Simulation summary

| Crystal | Space group | System | experimental value | Method | Remark | Specific surface energy [J m-2] |
|---|---|---|---|---|---|---|
| CrCdTe2(010) slab | R3m | 6.7-Å-thick slab | - | PBEsol | - | 0.4 |
| NiO(001) slab | Fm-3m | 6.3-Å-thick slab | - | vdW-DF-cx | not the ground state; doubtful: it includes the strain energy of another functional's geometry | 1.1 |
| rock-salt SrTe | Fm-3m | (110) surface, 11.9 Å film | - | MACE-MPA-0 (machine-learned potential) | - | 0.6 |
| SnZrTe(100) slab | P4/nmm | 6.2-Å-thick slab | - | PBEsol | doubtful: it includes the strain energy of another functional's geometry | 1.1 |
| ilmenite-type TiZnO3(0001) slab | R-3 | 13.8-Å-thick slab | - | PBEsol | - | 0.6 |
| Ni2CoSi6(10-10) slab | P-3m1 | 6.6-Å-thick slab | - | PBE | - | 1.6 |
| TaNb3O8 | Cmmm | (100) surface, 3.5 Å film | - | PBEsol | - | 1.3 |
| L11 CuNi(11-20) slab | - | 4.9-Å-thick slab | - | CHGNet 0.3.0 (machine-learned potential) | - | 1.6 |
| ordered Hg0.5Zn0.5S(10-10) slab | P6_3mc | 10.2-Å-thick slab | - | r²SCAN | - | 0.4 |
| α-Ta(110) slab | - | 7.0-Å-thick slab | Ta (Im-3m): mean surface energy 2.5 J/m² (solid-vapor, at the melting point) | RPBE | doubtful: it includes the strain energy of another functional's geometry | 2.3 |
| NbWMo | Fmm2 | (010) surface, 6.7 Å film | - | LDA | - | 3.3 |
| ordered AlP0.2As0.8(010) slab | Cm | 8.0-Å-thick slab | - | PBEsol | - | 0.8 |
| CdZnS2 | P3m1 | (11-20) surface, 5.9 Å film | - | PBE | - | 0.3 |
| ordered CdS0.6Se0.4(11-20) slab | R3m | 8.4-Å-thick slab | - | PBE | doubtful: it includes the strain energy of another functional's geometry | 0.3 |
| Cu2Co(001) slab | I4/mmm | 22.0-Å-thick slab | - | PBE | doubtful: it includes the strain energy of another functional's geometry | 1.5 |
| CdSe(11-20) slab | P6_3/mmc | 8.1-Å-thick slab | - | PBEsol | - | 0.2 |